When the reaction O-H* + Mo(C6H6)2 → O-Mo(C6H6)(C6H6·H)* on SiOCH model surface of methylated a-SiO2 (2.8 Si-CH3/nm², 1.4 OH/nm²) (1.45 nm² surface unit cell) is calculated with ωB97M-V//r2SCAN+rVV10 (remark: r2SCAN+rVV10 missed its lab check on barriers; a lower path may exist; a structure isn't fully relaxed; one patch of a glass that a learned potential made; the slab may have a lower form), the transition-state energy (relative to the separated reactants) is 0.99 eV.

When Ni(EtCp)2 adsorbed on Al/Ni-terminated NiAl(110) is calculated with r2SCAN+rVV10//rev-vdW-DF2 (remark: the same calculation in rev-vdW-DF2 missed its lab check), the adsorption energy (negative if bound) is -1.03 eV and the formation energy (against Ni(s), CH4(g) and H2(g)) is 15.60 eV.

When P21/c-phase Hf0.5Zr0.5O2 with 12.5% of cation sites Al, 6.25% of cation sites Ge and 3.12% of O sites vacant to compensate charge (zero external stress, random alloy modelled by one Hf13Zr13Al4Ge2O62 SQS) is calculated with r2SCAN+rVV10, the monoclinic angle is 98.8 degrees and the volume per cation site is 33.78 Å³.

We ran ωB97X-D3(BJ) on gaseous WCl5(NHMe2)⁻ (triplet, anion of: pentachloro(dimethylamine)tungsten) and found that its highest Hirshfeld spin population on one Cl atom is 0.10 and its Hirshfeld spin population on the dimethylamine ligand is 0.04.

We ran B3LYP-D4/C-PCM on the breaking of the Si-C bond in a cluster model of SiC or SiCO, Si(CH2SiH3)F2-CH2SiH3, by H2O in the aqueous phase (3 additional explicit water molecules, pure water, direct pathway without an adduct) (remark: this method missed its lab check) and found that its Gibbs energy rise at 25 °C (between the two points that set ωB97M-V's barrier) is 185.9 kJ/mol.

We ran r2SCAN+rVV10 on an unsupported 5-cation-layer (111) slab cleaved from ferroelectric o-ZrO2 (Pca21) (polarized along c, with OH⁻ and H⁺ bound to the positive and negative surfaces respectively, each at a coverage of 2 per 46 Å²) (remark: not checked against measurements) and found that its mean cation Bader charge in cation layer 1 (counted from the polarization's positive face) is 2.65 e, its mean cation Bader charge in cation layer 2 (counted from the polarization's positive face) is 2.68 e, its mean cation Bader charge in cation layer 3 (counted from the polarization's positive face) is 2.68 e, its mean cation Bader charge in cation layer 4 (counted from the polarization's positive face) is 2.68 e and its mean cation Bader charge in cation layer 5 (counted from the polarization's positive face) is 2.65 e.

When wurtzite GaN alloyed with Mg and Ge at 16.7% and 16.7% of the cation sites, respectively (stress-free, Ga32Mg8Ge8N48 SQS supercell, one configuration, monodomain) is calculated with r2SCAN (remark: not checked against measurements), the elastic constant C11 is 327 GPa, the elastic constant C12 is 122 GPa, the elastic constant C13 is 91 GPa, the elastic constant C33 is 346 GPa and the elastic constant C44 is 90 GPa.

When the CN adsorbate on a Mo/Si-terminated (110) slab of tetragonal MoSi2 is calculated with RPBE//rev-vdW-DF2 (remark: the same calculation in rev-vdW-DF2 missed its lab check), the formation energy (against CH4(g), NH3(g) and H2(g)) is 2.81 eV.

When the reaction Mo(NMe2)4 → C8H23MoN4* + H* (by C-H scission; Mo(NMe2)4 = tetrakis(dimethylamido)molybdenum) on pristine Pt(111) (1.07 nm² surface unit cell) is calculated with RPBE//r2SCAN+rVV10 (remark: r2SCAN+rVV10 missed its lab check on barriers; its electronic state is in doubt), the transition-state energy (relative to the separated reactants) is 0.79 eV.

We ran transition-state theory on RPBE//r2SCAN+rVV10 on the reaction BCl3(g) → BCl2* + Cl* (dissociative adsorption) at two bonded surface atoms (bare Si and bare Si) on otherwise hydrogen-covered silicon (110) surface (surface cell area 1.25 nm²) (remark: r2SCAN+rVV10 missed its lab check on barriers; a barrierless path may exist) and found that its log10 of the rate of crossing the barrier in s⁻¹ (from the gas at 1 Torr, per free site, 400 °C) is -1.3, its log10 of the rate of crossing the barrier in s⁻¹ (from the gas at 1 Torr, per free site, 600 °C) is -0.5, its log10 of the rate of crossing the barrier in s⁻¹ (from the gas at 1 Torr, per free site, 800 °C) is 0.1 and its log10 of the rate of crossing the barrier in s⁻¹ (from the gas at 1 Torr, per free site, 1000 °C) is 0.5.

When CH3OH adsorbed on θ-CuAl2(001) with Al termination is calculated with detailed balance with unit sticking on r2SCAN+rVV10//rev-vdW-DF2 (remark: the same calculation in rev-vdW-DF2 missed its lab check on binding energies), the log10 of the desorption rate constant in s⁻¹ (200 °C) is 7.3, the log10 of the desorption rate constant in s⁻¹ (300 °C) is 8.8 and the log10 of the desorption rate constant in s⁻¹ (400 °C) is 9.8.

When CaNi2Si (space group P6_3/mmc, hexagonal) is calculated with PBEsol (remark: not checked against measurements), the squared Drude plasma energy (along a) is 42.9 eV² and the squared Drude plasma energy (along c) is 8.08 eV².

We ran optB88-vdW//r2SCAN+rVV10 on MoOF4 adsorbed on a full inhibitor layer of (dimethylamino)trimethylsilane (bound by SiMe3(NMe2) → SiC5H14N* + ½ H2; 2.0 per nm²), less one molecule per cell, on pristine W(110) (1.48 nm² surface unit cell) (remark: not checked against measurements) and found that its molecular adsorption energy (negative if bound) is -4.22 eV.

We ran scalar-relativistic CCSD(T) on a single gas-phase pair of neutral Ne and Te atoms (lowest-lying state found, classical elastic scattering, repulsive part of the interaction, vs. relative kinetic energy) (remark: not checked against measurements) and found that its momentum-transfer cross section (at 100 eV) is 3.44 Å², its momentum-transfer cross section (at 300 eV) is 2.11 Å², its momentum-transfer cross section (at 1000 eV) is 1.03 Å² and its momentum-transfer cross section (at 3000 eV) is 0.484 Å².

We ran rev-vdW-DF2 on a 2-atom Rh cluster on β-Si3N4(10-10) with 4.5 NH2 and 4.5 NH per nm² (lowest form found, unreacted with the surface) (remark: the same calculation in r2SCAN+rVV10 missed its lab check; an atom lies within the surface; may include a change of the surface itself) and found that its binding energy per atom against isolated adatoms (positive if bound) is 0.56 eV and its energy to detach one atom as an isolated adatom is 1.11 eV.

We ran r2SCAN + a Boltzmann size-effect model on AlB2 (space group P6/mmm) ((10-10) top surface, current in that plane and perpendicular to [-12-10], single crystal with fully diffuse surfaces) (remark: not checked against measurements; its bulk resistivity comes from a calculation that missed its lab check) and found that its square-wire resistivity at 295 K (5 nm wide) is 17.0 μΩ cm, its square-wire resistivity at 295 K (10 nm wide) is 10.7 μΩ cm and its square-wire resistivity at 295 K (20 nm wide) is 7.22 μΩ cm.